The band of the rock of CH3 bonded to Si (the higher in wavenumber of 2 such; 2 modes per cell) at the reacting site after the step O-H* + SiMe2(NMe2)2 → O-SiMe2(NMe2)* + HNMe2 on α-cristobalite SiO2(101) surface with 4.9 single silanol groups per nm² (supercell cross-section 1.6 nm²) was studied in r2SCAN+rVV10 (remark: not checked against measurements; the product may have lower forms), where its integrated IR absorption intensity per cell, polarised along the surface normal equals 25 km/mol.